transition-state theory on r2SCAN+rVV10 run on MgCl2(10-14) surface, ligand transfer Cl* + Sn(acac)2 → acac* + SnCl(acac), which hands acac to a top Mg atom (originally bonded to 5 Cl), surface unit cell of 1.56 nm² (remark: this method missed its lab check on barriers; a lower path may exist; the products lie above the transition state) finished: log10 of the rate constant of crossing the barrier in s⁻¹ (from the adsorbed state, 150 °C) = 4.3, log10 of the rate constant of crossing the barrier in s⁻¹ (from the adsorbed state, 250 °C) = 5.8, log10 of the rate constant of crossing the barrier in s⁻¹ (from the adsorbed state, 350 °C) = 6.9
transition-state theory on r2SCAN+rVV10 run on clean Si(111)-2×2 with adatoms, reaction Ga(CH3)3(g) → Ga(CH3)2* + CH3* (dissociative adsorption; Ga(CH3)2 goes to the Si rest atom and CH3 to the Si adatom) at an adatom and the nearest rest atom (bare Si and bare Si), 1.54 nm² surface cell (remark: this method missed its lab check on barriers) finished: log10 of the rate constant of crossing the barrier in s⁻¹ (from the adsorbed state, 400 °C) = 11.5, log10 of the rate constant of crossing the barrier in s⁻¹ (from the adsorbed state, 600 °C) = 11.8, log10 of the rate constant of crossing the barrier in s⁻¹ (from the adsorbed state, 800 °C) = 12.0, log10 of the rate constant of crossing the barrier in s⁻¹ (from the adsorbed state, 1000 °C) = 12.1
transition-state theory on rev-vdW-DF2//r2SCAN+rVV10 run on Si(110) (rest of the surface covered with H), reaction F* + H* → HF(g) (recombinative desorption) at two bonded surface atoms (Si-F and Ge-H), 1.25 nm² surface cell (remark: r2SCAN+rVV10 missed its lab check on barriers; the products lie above the transition state) finished: log10 of the rate constant of crossing the barrier in s⁻¹ (400 °C) = -5.4, log10 of the rate constant of crossing the barrier in s⁻¹ (600 °C) = -1.1, log10 of the rate constant of crossing the barrier in s⁻¹ (800 °C) = 1.6, log10 of the rate constant of crossing the barrier in s⁻¹ (1000 °C) = 3.5
transition-state theory on HSE06-D3(BJ)//r2SCAN+rVV10 run on β-Si3N4(0001) slab capped with 6.0 NH2/nm² and 6.0 NH/nm², etch step (*N)2(*NH)GeF + HCl(g) → (*N)2GeClF···*NH2 (HCl adding across the Ge-N back bond (to *NH); Ge in place of the reacting Si atom), 1.50 nm² supercell (remark: r2SCAN+rVV10 missed its lab check on barriers; a higher saddle may lie on the way; a proton is already shared or passed in the adsorbed state) finished: log10 of the rate constant of crossing the barrier in s⁻¹ (from the adsorbed state, 25 °C) = -7.1, log10 of the rate constant of crossing the barrier in s⁻¹ (from the adsorbed state, 250 °C) = 1.6, log10 of the rate constant of crossing the barrier in s⁻¹ (from the adsorbed state, 600 °C) = 6.3